Computed values

* MoSi2 in I4/mmm, C11b structure, in biaxial tension in (110), equal strains in the plane, free along its normal: DFT-r2SCAN Si–Si distance for the most elongated neighbor pair under 0% biaxial strain 2.628 Å, Si–Si distance for the most elongated neighbor pair under 0.8% biaxial strain 2.651 Å, Si–Si distance for the most elongated neighbor pair under 2% biaxial strain 2.686 Å, Si–Si distance for the most elongated neighbor pair under 4% biaxial strain 2.746 Å, Si–Si distance for the most elongated neighbor pair under 6% biaxial strain 2.808 Å, Si–Si distance for the most elongated neighbor pair under 8% biaxial strain 2.871 Å
* CoSi2 in Fm-3m, fluorite-type structure, under a constant hydrostatic tension of 2 GPa, in tension along [100], other stresses relaxed, stress and strain counted from the hydrostatic state: DFT-r2SCAN (remark: run without spin, though a magnetic state lies lower at the highest stress) spacing of the Si-Si neighbours stretched most by the load at 0% strain in tension 2.666 Å, spacing of the Si-Si neighbours stretched most by the load at 1% strain in tension 2.692 Å, spacing of the Si-Si neighbours stretched most by the load at 2.5% strain in tension 2.732 Å, spacing of the Si-Si neighbours stretched most by the load at 5% strain in tension 2.799 Å, spacing of the Si-Si neighbours stretched most by the load at 7.5% strain in tension 2.865 Å, spacing of the Si-Si neighbours stretched most by the load at 10% strain in tension 2.932 Å